DFT results

crystal	case	method	remark	result
F2 adsorbed on non-crystalline SiO2 after drying, with strained, exposed Si atoms and 1.4 free OH per square nanometre	molecular adsorption, coverage 0.69 nm⁻²	HSE06-D3//r2SCAN+rVV10	the same calculation in r2SCAN+rVV10 missed its lab check; one small patch, and a learned potential made the glass; the surface is metastable, as it has a lower form; at best metastable, as a reacted form is lower in r2SCAN+rVV10	E_slab+ads − E_slab − E_ads,free -0.11 eV
MoF4 adsorbed on Mo/N-terminated β-Mo2N(001)	-	rev-vdW-DF2	this method missed its lab check	chemisorption or physisorption energy (negative if bound) -5.36 eV; energy of formation from Mo(s), HF(g) and H2(g) -4.99 eV